DFT results

## (001) tetragonal ScNiC2 surface in P4/nmm, no. 129
the study of adsorption in HSE06 (starting from r2SCAN's structures) results
adsorption energy of H by HSE06: -0.15 eV
adsorption energy of CO by HSE06: -0.68 eV
adsorption energy of H less that of CO by HSE06: 0.53 eV

## (0001) rhombohedral Cu4S3 surface in R-3m, no. 166
the study of adsorption in HSE06 (starting from r2SCAN's structures) results
adsorption energy of H by HSE06: -0.26 eV

## B17N15 in R3m, (11-20) surface, slab: large
the study of adsorption in HSE06 (starting from r2SCAN's structures) results
adsorption energy of H by HSE06: 0.04 eV

## (-213) triclinic Ba19Se21 surface in P-1, no. 2
the study of adsorption in HSE06 (starting from r2SCAN+rVV10's structures) results
adsorption energy of H by HSE06: 0.47 eV

## (001) tetragonal Ta2Ge3 surface in I4/mmm, no. 139
the study of adsorption in HSE06 (starting from r2SCAN's structures) results
adsorption energy of H by HSE06: 0.35 eV
adsorption energy of Cl by HSE06: -0.52 eV
adsorption energy of H less that of Cl by HSE06: 0.88 eV

## (001) monoclinic Ta8W7Au6 surface in C2/m, no. 12
the study of adsorption in HSE06 (starting from r2SCAN's structures) results
adsorption energy of H by HSE06: 0.00 eV

## Ni3SiTe5 in P31m, (0001) surface
the study of adsorption in HSE06 (starting from r2SCAN's structures) results
adsorption energy of H by HSE06: -0.40 eV
adsorption energy of S by HSE06: -0.22 eV
adsorption energy of H less that of S by HSE06: -0.19 eV

## (110) orthorhombic Zr15WN16 surface in Cmmm, no. 65
the study of adsorption in HSE06 (starting from r2SCAN's structures) results
adsorption energy of H by HSE06: -0.98 eV
adsorption energy of N by HSE06: -0.66 eV
adsorption energy of H less that of N by HSE06: -0.32 eV

## (10-10) hexagonal Zr5CSb3 surface in P6_3/mcm, no. 193
the study of adsorption in HSE06 (starting from r2SCAN's structures) results
adsorption energy of H by HSE06: -0.98 eV

## (0001) rhombohedral Co10Ni3Si30 surface in R-3m, no. 166
the study of adsorption in HSE06 (starting from r2SCAN's structures) results
adsorption energy of H by HSE06: -0.62 eV
adsorption energy of S by HSE06: -0.20 eV
adsorption energy of H less that of S by HSE06: -0.42 eV

## Sc3AlN4 in R-3m, (01-18) surface, slab: large
the study of adsorption in HSE06 (starting from r2SCAN's structures) results
remark: at this coverage
adsorption energy of H by HSE06: 0.08 eV

## (100) tetragonal Ca3CdO4 surface in I4/mmm, no. 139
the study of adsorption in HSE06 (starting from r2SCAN's structures) results
remark: at this coverage
adsorption energy of H by HSE06: 0.62 eV

## HfZrC2 in P4/mmm, (110) surface
the study of adsorption in HSE06 (starting from r2SCAN's structures) results
adsorption energy of H by HSE06: -0.69 eV
adsorption energy of N by HSE06: 0.01 eV
adsorption energy of H less that of N by HSE06: -0.70 eV

## (101) tetragonal Ni3CuZn4 surface in I4/mmm, no. 139
the study of adsorption in HSE06 (starting from r2SCAN's structures) results
adsorption energy of H by HSE06: -0.64 eV

## FeB-type HfSi in Pnma, (210) surface
the study of adsorption in HSE06 (starting from r2SCAN's structures) results
adsorption energy of H by HSE06: -0.16 eV
adsorption energy of OH by HSE06: -1.10 eV
adsorption energy of H less that of OH by HSE06: 0.95 eV

## PtN2 in Pa-3, (100) surface
the study of adsorption in HSE06 (starting from r2SCAN's structures) results
remark: at this coverage
adsorption energy of H by HSE06: 0.40 eV